Computed values

Task: estimate the r²SCAN on HSE06 geometries result for a vacant O site neighboring Ge-site Ga in rutile GeO₂ in P4₂/mnm, no. 136 (charge 0, spin 1/2, about Cs symmetry, nucleus: O with 3 Ge at 1.86 to 1.91 Å, 1.91 Å from the atom with the most spin) (remark: this charge is never the stable one).
Answer: e²qQ/h for ¹⁷O 7.89 MHz and spin density integrated over the atom's Voronoi cell 0.049 electrons

Task: estimate the r²SCAN result for a vacant As site neighboring As-site Te in zinc blende GaAs in F4̄3m, no. 216 (total spin moment of 0 μB in the +2 charge state and 1 μB in the +1 charge state) (remark: one charge is never the lowest (negative U)).
Answer: configuration coordinate displacement ΔQ for the +2/+1 transition 6.08 amu^½ Å and ΔR_max between charge states +2 and +1 0.63 Å

Task: estimate the r²SCAN on HSE06 geometries result for Hf-site Ta neighboring Hf-site La in polar orthorhombic HfO₂ in Pca2₁, no. 29 (charge +1, spin 1/2, about C1 symmetry, nucleus: O with 3 Hf at 2.03 to 2.15 Å, 4.54 Å from the atom with the most spin) (remark: a lower, rearranged state exists; the electron may be partly the host's own).
Answer: e²qQ/h for ¹⁷O 1.30 MHz and spin density integrated over the atom's Voronoi cell 0.030 electrons

Q: What does GGA-PBEsol give for polar orthorhombic (Pca21) ZrO₂ with Mg on 6.25% of the cation sites and compensating vacancies on 3.12% of the O sites ((111) film with ε_xx = ε_yy = 0% in the film plane, one Zr₃₀Mg₂O₆₂ SQS supercell, all polar units switched together via the tetragonal phase) (remark: not checked against measurements; the tetragonal structure is distorted)?
A: The transition-state energy for polarization switching, relative to the initial polar state is 14.2 meV per formula unit, the energy of the polarization-reversed state with respect to the starting state, for a fixed dopant arrangement is 0.8 meV per formula unit and the ½ΔP on switching, c-axis component is 45.1 μC cm⁻².

Q: What does HSE06 on r²SCAN geometries give for a Zn atom (bonded to 4 O; 3.12 Å from the defect) at interstitial H (charge -1; as H on metal; nearest metals Zn at 1.6 Å, In at 1.8 Å, Zn at 2.4 Å, Zn at 2.9 Å and Zn at 3.1 Å) in amorphous In-Zn oxide (In:Zn = 1:2) (remark: such values missed their lab check; a learned potential made the glass; usually not the lowest form at this charge; the sign means little, as η is near 1)?
A: The ⁶⁷Zn NMR quadrupolar coupling parameter C_Q is 19.7 MHz.

Task: estimate the HSE06 on r²SCAN+rVV10 geometries result for polar o-HfO₂ co-doped on the cation sublattice with Al (6.25%) and Nb (6.25%) ((001) film biaxially strained by -2%, one Hf₂₈Al₂Nb₂O₆₄ SQS, P reversal in 32 f.u., lowest path found, path unconstrained).
Answer: calculated band gap (at the transition state) 4.7 eV

Task: estimate the rev-vdW-DF2//r²SCAN+rVV10 result for the reaction H(g) + F* → HF(g) (abstraction by a radical) at a surface C atom on otherwise H-covered diamond(111) (a neighbouring C bears H, 0.88 nm² cell) (remark: r2SCAN+rVV10 missed its lab check on barriers).
Answer: ΔE‡ (from the adsorbed state) 0.52 eV, TS energy vs. separated reactants 0.48 eV, ΔE‡_rev (adsorbed products) 1.44 eV and effective energy barrier including the desorption step (largest climb from any state to any later state) 0.52 eV

Q: What does r²SCAN give for Sr-doped m-Hf₀.₂₅Zr₀.₇₅O₂ (P21/c), 6.25 cat% Sr, with 3.12% compensating O vacancies (σ = 0, single SQS configuration, Zr₂₃Hf₇Sr₂O₆₂)?
A: The mean static dielectric constant at fixed strain is 19.7, the lowest eigenvalue of the clamped static dielectric tensor is 16.5, the middle eigenvalue of the static dielectric tensor at fixed strain is 21.0 and the highest principal static relative permittivity at constant strain is 21.7.

Q: What does r²SCAN+rVV10//rev-vdW-DF2 give for the Si-terminated Mo₅Si₃(110) surface reaction Cp → cyclo[CCHCHCHCH] + H (all species adsorbed) (remark: not checked against measurements)?
A: The reaction energy for separately adsorbed reactants and products is -0.43 eV.

Q: What does PBEsol on HSE06 geometries give for Si on Al's site next to Zn on Al's site in α-Al2O3 in R-3c (charge +1, spin 1/2, about C1 symmetry, nucleus: Zn with 6 O at 1.92 to 2.24 Å, part of the defect, 2.07 Å from the atom with the most spin) (remark: the isotropic part lacks core polarization)?
A: The isotropic hyperfine coupling constant of ⁶⁷Zn is -30.2 MHz and the axial hyperfine parameter b(⁶⁷Zn) (where A∥ = a + 2b) is -17.8 MHz.

Q: What does rev-vdW-DF2 give for C2_ad on the RhAl(110) facet terminated by both Al and Rh in the presence of 15.8 preadsorbed aluminum atoms per nm² (surface cell area 1.01 nm²) (remark: the surface itself rearranges)?
A: The ΔΦ_ads is 0.06 eV and the maximum harmonic vibrational wavenumber of the adsorbate is 1600 1/cm.

Task: estimate the PBE0-D3(BJ)/SMD//B3LYP-D4 result for the breaking of the Si-Ge bond in a cluster model of SiGe, SiH₃-GeH₃, on reaction with NH₂O⁻ in the aqueous phase (3 additional explicit water molecules, 1 M etchant, associative mechanism) (remark: this method missed its lab check; the change with temperature is unreliable; ωB97M-V's barriers for Ge and SiGe are far above those from measured etch rates).
Answer: log10 of the Eyring rate constant per bond (s⁻¹) at 80 °C and 1 M etchant 4.0

Task: estimate the RPBE//rev-vdW-DF2 result for the reaction Ni(Me-amd)2* → Ni(Me-amd)* + Me-amd* on Ni/Si-terminated NiSi(111) precovered with 5.2 Cl per nm² (1.54 nm² cell, Me-amd: N,N'-dimethylacetamidinate) (remark: the saddle has no imaginary mode on a rigid slab; the surface itself rearranges; the layer rearranges into a higher form than its reference, and a lower one may exist; the search may have missed a lower arrangement of the layer).
Answer: apparent activation barrier, referenced to the gas-phase reactant -0.50 eV and TS energy shift, covered minus clean surface, gas-referenced 1.70 eV

Q: What does HSE06 ΔSCF on r²SCAN geometries give for an In atom (with a share of the trapped electrons; neighbours O at 2.14, 2.16, 2.21 and 2.26 Å; nearest metal In at 3.22 Å; 2.03 Å from the defect) at an O vacancy with one H 4.4 Å away (charge -1; as H on metal; the missing O was bonded to 2 In and 2 Zn; the metals nearest to the vacant site are In at 1.8 Å, In at 2.0 Å, Zn at 2.2 Å, Zn at 3.2 Å and In at 3.5 Å) in amorphous indium-zinc oxide (2:1 In:Zn) (remark: not checked against measurements; a learned potential made the glass; the structure isn't a minimum in HSE06; it may ionize in a larger cell; metals trap two of the electrons, and in HSE06 such forms are almost never as stable as charge +1; without the cell's charged background, about 0.2 eV higher per unit of positive charge)?
A: The In 3d BE shift vs. mean In BE of the defect-free film is -0.39 eV.

Q: What does HSE give for H_i near Al₂O₃/In-terminated InAs(001) (0.1 Å into the amorphous Al2O3 from interface 2, the lower cation-terminated (001) face of InAs against Al2O3, bonded to 1 O at charge +1, bonded to 1 O at charge -1) (remark: one site in one model; the H stays a proton, with its electrons on the stack's own atoms; a charge may be bound only by the small cell; this method missed its lab check)?
A: The A_iso(115In) of the atom with the highest spin population, q = 0 is 3160.7 MHz.

Task: estimate the r²SCAN-D4/SMD//B3LYP-D4 result for the reaction in which OH⁻, accompanied by N(CH₃)₄⁺, splits the Si–N bond of the silicon nitride model fragment Si(NHSiH₃)₂(NH₂)-NH₂ in an aqueous medium (with 3 extra water molecules treated explicitly, 1 mol L⁻¹ preassembled etchant, via an associative pathway) (remark: this method missed its lab check).
Answer: G(reactant complex) − G(separated reactants) at 25 °C 20.6 kJ/mol, G_rel of the 1st TS (forming Si–O bond, 25 °C, zero at separated reactants) 50.9 kJ/mol, relative free energy ΔG of the adduct IM1 at 25 °C (separated reactants taken as zero) 23.5 kJ/mol, Gibbs free energy of the second intermediate (adduct) relative to the separated reactants at 25 °C 9.2 kJ/mol, relative Gibbs energy of TS3 (Si-N scission, 25 °C, separated reactants = 0) 12.2 kJ/mol and ΔG_PC relative to isolated reactants (T = 25 °C) -55.8 kJ/mol